Computed values

Q: What does PW91 give for orthorhombic ordered Al0.5Ga0.5P0.25Sb0.75 (Amm2, No. 38) (P = 1 GPa)?
A: The V/N is 27.5 Å³/atom.

Task: estimate the optB88-vdW result for hexagonal ordered W0.25Mo0.75S2 (P-6m2, No. 187) ((0001) in-plane biaxial strain of -1.6%).
Answer: calculated minimum direct band gap 1.586 eV